Calculated properties

VTi10Sb5 in C2, neutral v_Ti defect (15-fold site), 32-atom cell / DFT (r2SCAN) / DOS within ~0.4 eV of EF: 0.958 states/eV per atom
PdPt14W in P4/mmm, Ir_Pt defect (site 1 of 5), 1 in 28 / r2SCAN-L / DOS within ~0.4 eV of EF: 1.192 states/eV per atom
Mo2CeCSi2 in P4/mmm / rVV10 / DOS within ~0.4 eV of EF: 1.407 states/eV per atom
Pt2YCa in P4/mmm, neutral Pt_Ca defect, 32-atom cell / DFT (r2SCAN) / DOS within ~0.4 eV of EF: 0.364 states/eV per atom
TaMoS3Se in R3m, neutral Se vacancy, 24-atom cell / rVV10 (remark: doubtful: the cells may differ in a second way, such as a distortion that only some of them made, so their differences needn't come from the stated change) / DOS within ~0.4 eV of EF: 0.502 states/eV per atom
ZnCu6Pt in P4/mmm, Hg_Zn defect, 1 in 4 / DFT-PBEsol / DOS within ~0.4 eV of EF: 0.294 states/eV per atom
AgZn in Fd-3m / DFT-PBEsol / DOS within ~0.4 eV of EF: 0.262 states/eV per atom
ordered Hf0.25Zr0.75Sb0.5As0.5 in P3m1 / r2SCAN+SOC / DOS within ~0.4 eV of EF: 0.308 states/eV per atom
famatinite Cu3SbS4, Ta_Cu defect (site 1 of 2), 1 in 12 / DFT-PBEsol / DOS within ~0.4 eV of EF: 0.307 states/eV per atom
AuHf3N in Pm-3m, neutral V_Au defect, 40-atom cell / r2SCAN+D3(BJ)-ATM / DOS within ~0.4 eV of EF: 0.506 states/eV per atom
Zn3PdY3Ge2 in P31m / DFT-PBEsol / DOS within ~0.4 eV of EF: 0.408 states/eV per atom
Al6Ni3PtCo2 in P2/m / DFT (r2SCAN) / DOS within ~0.4 eV of EF: 0.330 states/eV per atom / spin polarization around the Fermi energy: 5.22 % / largest single-site spin moment (m_max): 1.033 μ_B